According to PET-OMat-S (machine-learned potential), tetragonal Co1 Fe6 Pt1 in P4/mmm, no. 123 has a lowest ω$_{opt}$(Γ) (< 0 if imaginary) of 119.1 cm-1.
At the MACE-MPA-0 (machine-learned potential) level, hcp In shows a lowest ω$_{opt}$(Γ) (< 0 if imaginary) of 18.72 cm-1.
At the DFT-PBE level, Heusler VFe$_2$Al (biaxial ε$_∥$ = +2%, (110) plane) shows a lowest ω$_{opt}$(Γ) (< 0 if imaginary) of 211.7 cm-1.
At the PET-OMAD-S (machine-learned potential) level, hexagonal Ge1 N2 Zn1 in P$\bar{6}$m2, no. 187 shows a lowest ω$_{opt}$(Γ) (< 0 if imaginary) of -244.5 cm-1.
At the MACE-MPA-0 (machine-learned potential) level, monoclinic Nb1 O4 Y1 in P2/c, no. 13 shows a lowest ω$_{opt}$(Γ) (< 0 if imaginary) of 128.5 cm-1.
At the PET-MAD-S 1.6 (machine-learned potential) level, hexagonal Mo1 N2 Zr1 in P$\bar{6}$m2, no. 187 shows a lowest ω$_{opt}$(Γ) (< 0 if imaginary) of 148.6 cm-1.
At the DFT-PBEsol level, LiPO3 in R-3c shows a lowest ω$_{opt}$(Γ) (< 0 if imaginary) of 128.1 cm-1, a direction-averaged optical dielectric constant of 2.957, a static refractive index n(0) averaged over directions of 1.720 and a signed birefringence (n$_ε$ − n$_ω$) of -0.096.
At the PET-MAD-S 1.6 (machine-learned potential) level, trigonal Be2 Cd2 Hg1 Se5 in P3m1, no. 156 shows a lowest ω$_{opt}$(Γ) (< 0 if imaginary) of 13.30 cm-1.
According to RPBE, ScCu2 in I4/mmm (at 15 GPa) has a lowest ω$_{opt}$(Γ) (< 0 if imaginary) of 197.3 cm-1.
At the MACE-MPA-0 (machine-learned potential) level, MnFe2Co in Pmmm shows a lowest ω$_{opt}$(Γ) (< 0 if imaginary) of 127.0 cm-1.
According to DFT-PBEsol, tetragonal Nb1 P1 in I4$_1$md, no. 109 (biaxial ε$_∥$ = +0.75%, (100) plane) has a lowest ω$_{opt}$(Γ) (< 0 if imaginary) of 181.7 cm-1.
At the EAM (force field) level, C15 ZrMo$_2$ in Fd$\bar{3}$m, no. 227 (biaxial ε$_∥$ = +0.8%, (001) plane) shows a lowest ω$_{opt}$(Γ) (< 0 if imaginary) of 122.2 cm-1.
According to MACE-MPA-0 (machine-learned potential), rhombohedral As2 B4 N1 P1 in R3m, no. 160 has a lowest ω$_{opt}$(Γ) (< 0 if imaginary) of 104.1 cm-1.
According to MACE-MPA-0 (machine-learned potential), rhombohedral Cr1 Pb1 S1 Te1 in R3m, no. 160 (remark: not the ground state; doubtful: it relaxed to a cell whose proportions differ from the given one's by over 8%) has a lowest ω$_{opt}$(Γ) (< 0 if imaginary) of 25.84 cm-1.
According to Tersoff (force field), monoclinic Ge2 Si1 in C2/m, no. 12 (biaxial ε$_∥$ = +0.5%, (001) plane) has a lowest ω$_{opt}$(Γ) (< 0 if imaginary) of 141.4 cm-1.
At the DFT-PBEsol level, rhombohedral Pb1 S1 Se1 Sn1 in R3m, no. 160 shows a lowest ω$_{opt}$(Γ) (< 0 if imaginary) of 42.38 cm-1.